Simulation summary

Q: What does r2SCAN+rVV10 give for the reaction W-O + HF → W-F + H-O of one molecule with one W-O bond in WO<sub>3</sub> in the amorphous state (one 1.93 Å bond taken as typical, in a 109° W–O–W linkage with 6 O on the attacked W and 2 W on the leaving-group O, once the product has formed) (remark: a learned potential made the glass; its cells are open ones, with large voids; the attacked bond doesn't fully break)?
A: The QTAIM charge of the attacked W center is 3.15 e, the atoms-in-molecules (AIM) net charge of the leaving oxygen is -1.22 e, the atoms-in-molecules (AIM) net charge of the molecule's fluorine is -0.59 e and the q<sub>Bader</sub>(transferred H) is 0.69 e.